- AlB2-type ZrB2 (P6/mmm): r2SCAN meta-GGA resistivity times mean free path, ρλ (along c) 24.02 10⁻¹⁶ Ω m²
- Re3Ga (Fm-3m): DFT (PBEsol) (remark: doubtful) mean Fermi velocity 3.514 10⁵ m/s